First-principles data

Within DFT-HSE06, Co$_{3}$BaO$_{6}$ (space group P6$_{3}$/m) is found to have a bandgap calculated with the HSE06 hybrid functional of 2.70 eV.
Within DFT-HSE06, nickel(III) fluoride (space group C2/c) is found to have a bandgap calculated with the HSE06 hybrid functional of 1.66 eV.
MnTl$_{2}$Cl$_{6}$ (space group I$\bar{4}$) was studied in DFT-HSE06, where its bandgap calculated with the HSE06 hybrid functional equals 1.43 eV.
Within DFT-HSE06, BiSb$_{2}$Br$_{2}$ (space group C2/m) is found to have a bandgap calculated with the HSE06 hybrid functional of 0.35 eV.